Calculated properties

We ran r²SCAN on monoclinic InAgTeSe (space group Pc) and found that its heat of formation is -0.44 eV/atom.
When hexagonal Ga$_{3}$PtMg$_{3}$Ge$_{2}$ (space group P-62m) is calculated with GAM, the mean density of states in a window of roughly ±0.4 eV centred on E$_{F}$ is 0.297 states/eV per atom.
When the (10-11) surface of In2Se (space group P-3m1) (8.9 Å film) is calculated with GGA-PBEsol, the specific surface energy is 0.39 J/m².
We ran HSE on a neutral Al vacancy (site 4 of 5) in trigonal Al$_{5}$ScN$_{6}$ (space group P3m1) (supercell size: 48 atoms) and found that its mean outward relaxation of the nearest neighbours around the defect is 0.227 Å and its largest atomic shift in the host crystal is 0.246 Å.
We ran PET-OMat-S (machine-learned potential) on MgAg3Ga3 (space group R-3) and found that its G$_{Hill}$ is 22.56 GPa, its VRH Young's modulus is 59.79 GPa, its C$_{11}$ is 79.41 GPa, its C$_{12}$ is 32.36 GPa, its C$_{13}$ is 41.33 GPa and its C$_{33}$ is 149.6 GPa.
When rhombohedral Zr$_{3}$TeSe$_{2}$ (space group R32) is calculated with GGA-PBEsol, the heat of formation is -1.27 eV/atom.
We ran PET-OMat-S (machine-learned potential) on a Sn atom occupying a Te lattice site in 1T-hafnium ditelluride (space group P-3m1) (1/18 substitution) (remark: doubtful: it includes the strain energy of another functional's geometry) and found that its substitution energy E$_{sub}$ is 2.31 eV.
When tetragonal CoRh$_{2}$Ru (space group P4/mmm) is calculated with MACE-MPA-0 (machine-learned potential) (remark: without LO-TO splitting), the top zone-centre optical mode is 227 cm⁻¹.